First-principles data

crystal & space group & case & functional & remark & result \\
\hline
outward N diffusion at Mo(110) & - & 1.8 N atoms/nm², from its most stable site up to 2.15 Å deep to that on the surface & rev-vdW-DF2 & - & overall ΔE‡ (no ZPE correction) 0.31 eV; ZPE correction to the activation energy -0.02 eV; kinetic prefactor (300 °C) 6.3e+12 s⁻¹ \\
monoclinic HfO$_{2}$ & P2$_{1}$/c & S-for-O substitution (SO), on the O site with 3 Hf neighbours at a mean 2.08 Å, net spin 1 μB at charge +5 and 0 μB at charge +4 & DFT-HSE06 & it has rearranged away from the named sites; one charge is never the lowest (negative U); the same atoms are lower as another defect; an unsure charge correction; the host also self-traps holes; such energies were too low in their lab check & vertical absorption energy for exciting a valence band electron to the defect at charge +5 1.68 eV \\
ordered Hf$_{0.5}$Zr$_{0.5}$O$_{2}$ & Pc & Ti-for-Hf substitution (TiHf), an ordered alloy, in its lowest form at each charge & DD-r²SCAN & the supercell may bias an open shell's anisotropy; not checked against measurements & lowest principal value of the elastic dipole tensor for q = -1, E$_{F}$ = E$_{VBM}$ (positive = expansive) -3.4 eV; second-largest principal value of the elastic dipole tensor P$_{ij}$ at q = -1 with the Fermi level at the valence band edge (positive sign for expansion) 0.2 eV; maximum eigenvalue of the elastic dipole tensor P$_{ij}$ for q = -1 and E$_{F}$ = E$_{VBM}$ (positive = expansive) 0.6 eV \\
amorphous SiO2 with 4.1 OH per nm² & - & tricarbonyl(2,3-dimethylbutadiene)ruthenium adsorbed on a full inhibitor layer of butylphosphonic acid (bound by BuPO3H2 + OH* → PC4H10O3* + H2O; 3.4 per nm²), 1.45 nm² cell, gas at 10 Pa & transition-state theory on ωB97M-V//r²SCAN+rVV10 & not checked against measurements; one patch of a glass that a learned potential made; the slab has a lower form; with estimated vibrations & log10 θ$_{eq}$ of the intact molecule at 250 °C, neglecting reactions -8.4 \\
bare (0001) face of ruthenium & - & trichloro(cyclopentadienyl)hafnium adsorbed on a full inhibitor layer of bis(dimethylamino)dimethylsilane (bound by SiMe2(NMe2)2 → SiC6H17N2* + ½ H2; 1.9 per nm²), 1.57 nm² cell & transition-state theory on optB88-vdW//r²SCAN+rVV10 & not checked against measurements; with estimated vibrations & lg(k$_{des}$/s⁻¹), molecular desorption, T = 150 °C 10.3; lg(k$_{des}$/s⁻¹), molecular desorption, T = 250 °C 11.7; lg(k$_{des}$/s⁻¹), molecular desorption, T = 350 °C 12.7 \\
Mo_Ni defect 2.1 Å beneath the Al/Ni-terminated (110) surface of NiAl & - & - & BEEF-vdW on rescaled rev-vdW-DF2 geometries & the same calculation in rev-vdW-DF2 missed its lab check on pure metals & substitution energy of Mo for Ni relative to solid Mo and ferromagnetic bulk Ni 1.94 eV; impurity segregation energy, E(this site) − E(same site type 4.2 Å deep) 0.27 eV \\
isolated neutral N–Ca diatomic system & - & lowest electronic state found, relative to the separate atoms & scalar-relativistic ωB97M-V & not checked against measurements & pair potential V(r) at r = 0.1 Å 10342.9 eV; pair potential V(r) at r = 0.125 Å 7266.6 eV; pair potential V(r) at r = 0.15 Å 5365.7 eV; pair potential V(r) at r = 0.2 Å 3176.5 eV; pair potential V(r) at r = 0.25 Å 2002.1 eV; pair potential V(r) at r = 0.3 Å 1327.0 eV \\
cubic Y$_{2}$O$_{3}$ & Ia-3 & diffusion of interstitial F, path: the lowest for long-range travel, charge -1 & DFT-PBEsol & a rival form or path lies close; not checked against measurements & volume of migration, defined as +∂E$_{m}$/∂p 2.8 Å^3; dE_m/dε for in-plane biaxial strain, (001) plane (ε > 0 in tension, min. over orientations) -67 meV/%; strain derivative of the migration barrier for biaxial strain in the (001) plane (tensile positive), maximum over orientations 25 meV/%; smallest signed change in migration barrier per unit tensile strain over all orientations, uniaxial stress along [110] -67 meV/%; max. dE_m/dε over orientations (uniaxial stress ∥ [110], tensile ε > 0) 28 meV/% \\
gaseous SnH3I & - & name: trihydridoiodotin & CCSD(T)//ωB97X-D3(BJ) & not checked against measurements & vertical ionization energy 9.50 eV; adiabatic ionisation potential (AIP) 9.16 eV; adiabatic electron affinity 0.87 eV \\
polar Pca2₁ Hf$_{0.5}$Zr$_{0.5}$O$_{2}$ containing Y on 6.25% of cation sites together with compensating O-site vacancies on 1.56% of O sites & - & (111) film at 0% biaxial strain, one quasi-random Hf15Zr15Y2O63 cell, uniform polarization reversal with oxygen crossing the cation planes, through Pbcm & r²SCAN+rVV10 & not checked against measurements & ferroelectric switching barrier 148.6 meV per formula unit; total energy change on polarization reversal with the dopant configuration frozen 3.6 meV per formula unit; P$_{s}$ = ΔP/2 along the c axis 66.5 μC/cm2; spontaneous polarisation normal to the film surface, P$_{s}$,⊥ 38.7 μC/cm2 \\
gas-phase dissociative electron attachment e⁻ + TaCl2(OMe) → TaCl(OMe)⁻ + Cl & - & - & CCSD(T)//ωB97X-D3(BJ) & not checked against measurements; a ground state's spin is unsure & 0 K thermochemical threshold energy 3.76 eV \\
fcc Cu$_{0.917}$In$_{0.083}$ with random site occupancy & - & - & DFT-r2SCAN & - & a 3.660 Å; average Cu-Cu bond length 2.574 Å; mean first-neighbor Cu-In distance 2.664 Å; average In-In bond length 2.860 Å \\